Within ωB97M-V//ωB97X-D3(BJ), gaseous Sn(dmamp)2 (name: bis(1-dimethylamino-2-methyl-2-propoxo)tin) (remark: not checked against measurements) is found to have a vertical ionisation energy (VIE) of 7.20 eV and an adiabatic IP of 6.73 eV.
gaseous ZnMe(OSiMe3) (name: methyl(trimethylsiloxo)zinc) was studied in B2GP-PLYP-D3(BJ)//ωB97X-D3(BJ) (remark: not checked against measurements), where its vertical ionisation energy (VIE) equals 9.78 eV and its adiabatic IP equals 8.71 eV.
gaseous ZnMe2(py) (name: dimethyl(pyridine)zinc) was studied in r2SCAN-D4//ωB97X-D3(BJ) (remark: not checked against measurements), where its vertical ionisation energy (VIE) equals 8.09 eV, its adiabatic IP equals 7.13 eV, its adiabatic electron affinity (AEA) equals 0.50 eV and its VDE of the anion equals 0.76 eV.
gaseous SnHI (name: hydridoiodotin) was studied in PBE0-D3(BJ)//ωB97X-D3(BJ) (remark: not checked against measurements), where its vertical ionisation energy (VIE) equals 8.67 eV, its adiabatic IP equals 8.60 eV and its adiabatic electron affinity (AEA) equals 1.62 eV.